Calculated properties

## Zn2SnO4 in P4122, Gd on Zn's site, on the 4c site with 4 O neighbours at a mean 1.99 Å
DFT-HSE06 results
remark: a further charge may be stable; this method missed its lab check
most positive thermodynamically stable charge state: 1 e
lowest stable net charge: 0.00 e

## fluorine substituting for oxygen in amorphous indium gallium zinc oxide (In:Ga:Zn = 2:3:1), on O site, pre-defect bond distances to Ga/In/In = 1.87/2.12/2.14 Å
HISS results
remark: a learned potential made the glass; not checked against measurements; one site in one model
energy of reaction of ½F2 with the oxygen vacancy of charge 0 to give a filled site of charge +1 (Fermi level at the bottom of the conduction band, negative if energetically favourable): -4.43 eV
energy of reaction of ½F2 with the oxygen vacancy of charge +2 to give a filled site of charge +1 (Fermi level at the bottom of the conduction band, negative if energetically favourable): -5.07 eV

## Al replacing In, plus added H, near the interface of an amorphous Al2O3 layer on amorphous In3GaZn2O8, at a depth of 6.6 Å in amorphous In3GaZn2O8 from interface 1
DFT-r2SCAN results
remark: one site in one model; one charge is only metastable; the glass itself may hold the carrier; includes a wider rearrangement of the stack; the same calculation in HSE06 missed its lab check
+3/+1 CTL referenced to the VBM of amorphous In3GaZn2O8: -0.34 eV

## slab model of the orthorhombic Pca21 HfO2 (011) surface (free-standing, 16 cation layers), bulk polarization along c, pristine surfaces, named by the polarization of the unrelaxed slab
one-shot HSE06 on r²SCAN+rVV10 orbitals and geometries results
remark: not checked against measurements; the film left that phase as it relaxed, and what it became depends on the search; the phase may yet survive in DFT; a lower form may have been missed
surface excess energy per unit area relative to the parent crystal, averaged over both sides: 1.535 J/m2
ΔE_tot w.r.t. the bulk P21/c phase: 294.2 meV per cation

## Si-doped t-HfO2 (P42/nmc) with 3.12% cation substitution and 3.12% of O sites vacant, the vacancies left uncompensated, zero stress, one Hf31SiO62 special quasirandom structure (SQS)
DFT-PBEsol results
remark: not checked against measurements; the cell is held, and may deform if free
orientationally averaged ε∞: 5.51

## CH2N* → CH2* + N* on Al/Co-terminated CoAl(110)
r²SCAN+rVV10//rev-vdW-DF2 results
remark: the same calculation in rev-vdW-DF2 missed its lab check; the slab's lower magnetic state isn't used
activation energy (Ea) relative to the adsorbed reactant state: 1.89 eV

## a free-standing (-111) film of 5 cation layers cut from monoclinic (P21/c) Hf0.5Zr0.5O2, Hf and Zr in alternate planes, with 3 H2O taken up on each face per 44 Å² cell
PBEsol on r²SCAN+rVV10 geometries results
remark: not checked against measurements
formation energy relative to monoclinic P21/c bulk and gas-phase H2O at 0 K: -54.1 meV per cation

## SiC in F-43m, in shear on (111) along [-1-12], other stresses relaxed
DFT-PBEsol results
τ_true(γ = 1.4%): 2.15 GPa
τ_true(γ = 3.5%): 5.57 GPa
τ_true(γ = 7%): 11.7 GPa
τ_true(γ = 10.5%): 18.2 GPa
τ_true(γ = 14%): 25.1 GPa
τ_true(γ = 17.5%): 31.9 GPa

## oxygen-deficient Al-doped rutile TiO2 (2 Ti-site Al and 1 O vacancy in 8 f.u.), film orientation: (100), biaxial strain: +2%, configuration: lowest-energy found, space group: P1, axes: ideal rutile, single domain, T: 0 K, strain fixed
r²SCAN+rVV10 with PBEsol's Born charges and ε∞ results
remark: this method missed its lab check; undoped rutile TiO2 comes out much too soft
lowest principal static dielectric constant: 27.0
intermediate principal value of the static permittivity tensor: 30.6
ε_static (largest eigenvalue): 88.9

## t-tellurium, Br_Te defect
DFT-HSE06 results
remark: this method missed its lab check
most positive thermodynamically stable charge state: 1 e
lowest stable net charge: -1 e

## bond scission in SiH2I2* giving SiHI2* + H* on Si-terminated tetragonal MoSi2(112) after adsorption of an additional 16.9 Si atoms nm⁻², in-plane cell area 1.24 nm²
r²SCAN+rVV10//rev-vdW-DF2 results
remark: the same calculation in rev-vdW-DF2 missed its lab check on clean surfaces' barriers; the layer has a lower arrangement that the search missed; the surface itself rearranges; counts from the reactant's rearranged layer; a lower path, on which other bonds change too, may exist; the clean surface was searched harder than the layer
coverage-induced shift of the transition-state energy from its clean-surface value, both relative to the gas phase: 0.05 eV

## amorphous SiO2 surface with an OH density of 4.1 nm⁻², tetrakis(dimethylamido)hafnium adsorbed on a full inhibitor layer of 1,3-dimethylimidazol-2-ylidene (bound by IMe + H* → C5H9N2*; 0.7 per nm²), 1.45 nm² supercell, gas pressure 10 Pa
transition-state theory on ωB97M-V//r²SCAN+rVV10 results
remark: not checked against measurements; one patch of a glass that a learned potential made; the slab has a lower form; with estimated vibrations
log10(equilibrium coverage) of the molecularly adsorbed species at 250 °C, as a fraction of sites and with reactions neglected: -5.2